Calculated properties

Crystal, Space group, Case, Method, Remark, Result
methylated amorphous SiO2 with 2.8 Si-CH3/nm² and 1.4 OH/nm² (model of SiOCH), -, "reaction O-[C3H9Si]* + TaCl5 → O-TaCl4* + [C3H9Si]Cl at a full inhibitor layer of (dimethylamino)trimethylsilane (bound by SiMe3(NMe2) + H* → SiC3H9* + C2H7N; 0.7 per nm²), 1.45 nm² cell", rev-vdW-DF2//r2SCAN+rVV10, not checked against measurements; one patch of a glass that a learned potential made; the slab may have a lower form, "TS energy relative to separated reactants 1.26 eV; energy barrier with respect to the adsorbed state 1.71 eV; reaction energy to the adsorbed products, relative to the separated reactants -0.61 eV; overall energy change of reaction from isolated reactants to isolated products -0.15 eV"
gas-phase reaction Ga(OMe)3 → Ga(OMe)2 + OMe, -, -, r2SCAN-D4//PBE0-D3(BJ), not checked against measurements, BDE at 298 K 329.1 kJ/mol
amorphous In-Ga-Zn oxide (In:Ga:Zn = 4:2:3), -, "Ga atom (bonded to 5 O; 3.82 Å from the defect) at an O vacancy holding one H (charge +1; as H on metal; the missing O was bonded to 2 In and 1 Ga; nearest metals Ga at 1.6 Å, In at 2.1 Å, In at 2.9 Å, In at 3.1 Å and Ga at 3.2 Å)", DFT (r2SCAN), such values missed their lab check; a learned potential made the glass, ⁷¹Ga quadrupole coupling C_Q (eQV_zz/h) -19.1 MHz; asymmetry parameter of the nuclear quadrupole interaction 0.66
amorphous Al2O3 with 7.2 OH per 100 Å² of surface, -, "isopropoxodimethylaluminium adsorbed on a full inhibitor layer of (dimethylamino)trimethylsilane (bound by SiMe3(NMe2) + H* → SiC3H9* + C2H7N; 2.7 per nm²), less one molecule per cell,, 1.11 nm² cell", transition-state theory on rev-vdW-DF2//r2SCAN+rVV10, not checked against measurements; one patch of a glass that a learned potential made; the slab has a lower form; with estimated vibrations, activation energy for molecular desorption from the Arrhenius equation at 250 °C 1.98 eV; log10 of the first-order rate constant for molecular desorption in s⁻¹ at 150 °C -3.0; log10 of the first-order rate constant for molecular desorption in s⁻¹ at 250 °C 1.5; log10 of the first-order rate constant for molecular desorption in s⁻¹ at 350 °C 4.6
Si (elemental silicon), -, "substitutional Sn next to H in an interstitial position, charge +1, Cs symmetry, local vibrational mode: the 2nd highest of 2, a bend or wag of H across its bonds to Si and Sn", DFT (r2SCAN), "less sure, as it changed much in a smaller cell", KE(defect H)/KE(mode) 0.83; fraction of the mode's kinetic energy on a Si atom 1.52 Å from the defect's H atom 0.12; fraction of the mode's kinetic energy on a Sn atom 1.84 Å from the defect's H atom 0.02; angle of the mode eigenvector to a ⟨111⟩ axis at the defect's hydrogen atom 12 °
wurtzite-type AlN with gadolinium substituted on 16.7% of the cation sites, -, "(0001) film at -1% biaxial strain, one quasi-random Al40Gd8N48 cell", r2SCAN+rVV10, not checked against measurements, open-circuit longitudinal sound velocity along the c axis 8.60 km/s
W substituting for Al at the Σ3 (111)[1-10] symmetric tilt grain boundary in CsCl-type NiAl, -, one solute atom per 0.57 nm², DFT-PBEsol, not checked against measurements, "effect of solute on work of separation, per solute atom, Rice-Wang (positive = cohesion-enhancing, negative = embrittling), without solute rearrangement to other surface sites 1.82 eV"
asymmetric (-4 7 -1)/(1 -6 13) grain boundary with a misorientation of 67° in C11b WSi2, -, -, DFT (r2SCAN), not checked against measurements, EGB 2.26 J m-2
InAs (indium monoarsenide), -, F at the As position, r2SCAN+rVV10 with HSE06 band edges, a charge may not be stable; a further charge may be stable; this method missed its lab check, lowest stable net charge 0.00 e
ferroelectric lithium metaniobate, R3c, "Hf at the Li position, in the growth that favours it most, with chemical potentials relative to the elements of -4.3 eV for Hf and -2.02 eV for Li", r2SCAN with HSE06 band edges, not checked against measurements, defect formation energy at the valence band maximum (q = +3) -10.93 eV; ΔHf (EF = E_VBM + Eg/2) -3.39 eV
gaseous TiFCl, -, name: chlorofluorotitanium, r2SCAN-D4//ωB97X-D3(BJ), not checked against measurements; an electronic state is unsure, adiabatic IE 7.88 eV
gas-phase reaction ZnMe2(OMe2) → ZnMe2 + Me2O, -, -, ωB97M-V//PBE0-D3(BJ), not checked against measurements, BDE at 298 K 24.9 kJ/mol; reaction Gibbs free energy at 298 K and 1 bar -16 kJ/mol; reaction Gibbs free energy at 500 K and 1 bar -45 kJ/mol; reaction Gibbs free energy at 700 K and 1 bar -73 kJ/mol
the gas-phase dissociation YI2(OH) → YI2 + OH, -, -, CCSD(T)//ωB97X-D3(BJ), not checked against measurements, bond dissociation energy (BDE) at 0 K 5.69 eV
electron-induced dipolar dissociation of gaseous Ta(SiH3)Cl4 into TaCl4⁺ and SiH3⁻, -, -, ωB97M-V//ωB97X-D3(BJ), not checked against measurements, 0 K thermochemical threshold energy 7.66 eV
2H-MoS2 (space group P63/mmc) doped with 2.3×10²¹ cm⁻³ phosphorus occupying 6.25% of the sulfur sites, -, "bulk layered crystal, periodic array of neutral dopants, at the undoped r2SCAN+rVV10 lattice, no spin-orbit coupling", r2SCAN on r2SCAN+rVV10 geometries, not checked against measurements, free holes per dopant 1
the aqueous equilibrium [TeO(HO2)2(OH)3]⁻ + H2O2 ⇌ [TeO(HO2)3(OH)2]⁻ + H2O, -, "ligand, in any protonation state: peroxide", ωB97M-V/C-PCM//B3LYP-D4 with no outer waters, "not checked against measurements, and ωB97M-V/SMD's mean absolute error on binding constants is 8.1 log units", log10 equilibrium constant (25 °C) -3.1
a free-standing (-111) film of 5 cation layers cut from monoclinic (P21/c) HfO2, -, with 5 H2O taken up on each face per 44 Å² cell, LDA on r2SCAN+rVV10 geometries, the same calculation in r2SCAN+rVV10 missed its lab check, "surface energy σ (mean of both faces, relative to the crystal and free H2O at 0 K) -1.3 J m-2; integral adsorption energy per H2O, starting from the uncovered film (negative for exothermic uptake) -1.466 eV"
P at the Σ13 (510) symmetric tilt grain boundary about [001] in bcc Mo, -, "substituting on the most compressed Mo site, one solute atom per 0.76 nm²", DFT (r2SCAN), this method missed its lab check, impurity segregation energy with respect to the substitutional position in bulk Mo (negative = attractive) -1.12 eV
stack of two identically oriented WSe2 monolayers with an interlayer registry halfway between AbA BcB and AbA CaC, -, "under a vertical pressure of 2 GPa, sites lettered from the bottom, anions in capitals", HSE06-D3(BJ) on r2SCAN+rVV10 geometries, "not checked against measurements; sensitive to the layer spacing, which this method didn't relax", enthalpy relative to AbA BcB stacking 41.68 meV per unit cell
Si substituting for Mo at the coincidence interface of tetragonal MoSi2(110) with β-Si3N4(0001), -, "one antisite atom per 0.53 nm², matched at 3:1 surface cells, rotated by 29.9°, Si3N4 strained by 3.1% and 2.8%", DFT (r2SCAN), "this method missed its lab check; an idealized interface, with no sites tried inside the Si3N4; the two sides sheared, so it depends on the coverage; the fracture surfaces are metastable; includes a transfer of charge that parted faces wouldn't have", "ΔW_sep per antisite (Rice–Wang), antisite on the Si3N4 fracture surface, negative if embrittling 0.46 eV; change in the ideal work of separation per unit area, antisite on the Si3N4 fracture surface 0.14 J m-2"
free pair of neutral scandium and osmium atoms, -, "lowest electronic state found, spin-unrestricted", scalar-relativistic Hartree-Fock, unlike r2SCAN's, net number of unpaired spins at a separation of 0.3 Å 1; net number of unpaired spins at a separation of 2 Å 3
ZnO (zinc monoxide), -, "Pd at the Zn position, net spin 2 μB at charge 0 and 1 μB at charge -1", r2SCAN + one-dimensional multiphonon theory with HSE06 coupling, "one charge would lose its carrier to a band; such values missed their lab check badly, and real capture can be far faster", "direct multiphonon electron capture cross-section at 300 K, charge state 0 4.1e-22 cm²"
clean amorphous InGaZnO4, -, "O atom (bonded to H and C, and to Zn of the surface; donating an H bond to O) of intact adsorbed iPrOH, coverage 0.86 per nm²", r2SCAN ΔSCF on r2SCAN+rVV10 geometries, "its lab check passed, but had no case like this; one small patch, and a learned potential made the glass", "O 1s core ionization energy (relative to the vacuum level of the surface with no adsorbate, calibrated using one experimental peak) 538.69 eV; XPS chemical shift of O 1s from the substrate component 2.66 eV; O 1s XPS shift due to initial-state effects, measured from the substrate's own peak 1.45 eV; ΔBE_final(O 1s) vs. substrate peak 1.21 eV"
"In-Ga-Zn oxide (amorphous, 2:1:3 metal atomic ratio)", -, "O atom (bonded to 1 Ga and 3 Zn; 3.25 Å from the defect) at interstitial H (charge +1; as a hydroxyl; nearest metals Zn at 2.3 Å, In at 2.3 Å, Zn at 2.4 Å, Ga at 2.7 Å and Zn at 3.0 Å)", DFT (r2SCAN), "not checked against measurements; a learned potential made the glass; without the cell's charged background, about 0.2 eV higher per unit of positive charge; with the core hole its sign may differ", "O 1s binding energy shift without final-state effects, relative to the O average in the defect-free film 0.14 eV; initial-state oxygen 1s core-electron binding energy minus that of the same atom without the defect 0.41 eV"